Calculated properties

Calculations on CuRhSnTi (F-43m) with PBEsol yield a volume of 15.1 Å³/atom.

With PBEsol, we obtain for CsH2I4K (I422) (2 GPa) a volume of 32.4 Å³/atom.